Calculated properties

Within r2SCAN+rVV10 with HSE06 band edges, the R-3m Bi(01-15)/F-43m TiCoSb(100) interface (remark: this method failed a lab check: a barrier's change between two metals on one substrate) is found to have an n-type Schottky barrier of 0.68 eV and a p-type Schottky barrier of 0.72 eV. Within r2SCAN+rVV10 with HSE06 band edges, the I41/amd Sn(100)/F-43m AlSb(110) interface (remark: this method failed a lab check: a barrier's change between two metals on one substrate) is found to have an n-type Schottky barrier of 1.14 eV and a p-type Schottky barrier of 0.42 eV.